[DFT (r2SCAN)] wurtzite GaN (P6_3mc), Ni_{i}: interstitial nickel binding energy = -4.67 eV, ΔV on adding one Ni atom = 13.3 Å³, difference in total cell magnetic moment (with minus without one interstitial Ni atom) = 0.00 Bohr magnetons
[DFT (r2SCAN)] orthorhombic Zr3N4, Ni_{i} (remark: may include the filling of a band): interstitial nickel binding energy = -1.92 eV
[DFT (r2SCAN)] Ni2Si3 (P63/mmc), interstitial Ni: interstitial nickel binding energy = 0.67 eV, ΔV on adding one Ni atom = 9.2 Å³, difference in total cell magnetic moment (with minus without one interstitial Ni atom) = 0.00 Bohr magnetons
[DFT (r2SCAN)] SrAl2O4 (P21), interstitial Ni: interstitial nickel binding energy = -3.02 eV, ΔV on adding one Ni atom = 7.3 Å³, difference in total cell magnetic moment (with minus without one interstitial Ni atom) = 0.00 Bohr magnetons
[r²SCAN+rVV10] tetragonal MgCdZn2Se4 (I-42m), Ni_{i}: interstitial nickel binding energy = -1.93 eV, ΔV on adding one Ni atom = 7.8 Å³, difference in total cell magnetic moment (with minus without one interstitial Ni atom) = 0.00 Bohr magnetons
[DFT (r2SCAN)] orthorhombic SrHgCd2 (Cmcm), Ni_{i}: interstitial nickel binding energy = -0.77 eV, ΔV on adding one Ni atom = 10.6 Å³, difference in total cell magnetic moment (with minus without one interstitial Ni atom) = 0.00 Bohr magnetons
[DFT (r2SCAN)] Nb5Ge (Cmmm), interstitial Ni: interstitial nickel binding energy = -1.72 eV, ΔV on adding one Ni atom = 16.1 Å³, difference in total cell magnetic moment (with minus without one interstitial Ni atom) = 0.00 Bohr magnetons
[DFT (r2SCAN)] Hf5N2 (C2/c), interstitial Ni: interstitial nickel binding energy = -0.96 eV, ΔV on adding one Ni atom = 13.5 Å³, difference in total cell magnetic moment (with minus without one interstitial Ni atom) = 0.00 Bohr magnetons
[DFT (r2SCAN)] trigonal In2Al4O9 (P-3c1), Ni_{i} (remark: may include the filling of a band, with the framework broken): interstitial nickel binding energy = -5.55 eV
[r²SCAN+rVV10] monoclinic Cs2Sr3Cl8 (C2/m), Ni_{i} (remark: for that concentration alone): interstitial nickel binding energy = -2.86 eV
[DFT (PBEsol)] Hf2Al4C5 (R-3m), interstitial Ni: interstitial nickel binding energy = -1.01 eV, ΔV on adding one Ni atom = 6.4 Å³, difference in total cell magnetic moment (with minus without one interstitial Ni atom) = 0.00 Bohr magnetons
[DFT (r2SCAN)] Y2(CN2)3 (C2/m), interstitial Ni: interstitial nickel binding energy = -2.11 eV, ΔV on adding one Ni atom = 5.6 Å³, difference in total cell magnetic moment (with minus without one interstitial Ni atom) = 0.00 Bohr magnetons
[DFT (r2SCAN)] monoclinic ordered TiGe0.25Si0.75 (P2_1/m), Ni_{i}: interstitial nickel binding energy = -1.11 eV, ΔV on adding one Ni atom = 13.2 Å³, difference in total cell magnetic moment (with minus without one interstitial Ni atom) = 0.00 Bohr magnetons
[DFT (r2SCAN)] perovskite YRuO3, Ni_{i}: interstitial nickel binding energy = -3.42 eV, ΔV on adding one Ni atom = 8.9 Å³, difference in total cell magnetic moment (with minus without one interstitial Ni atom) = 2 Bohr magnetons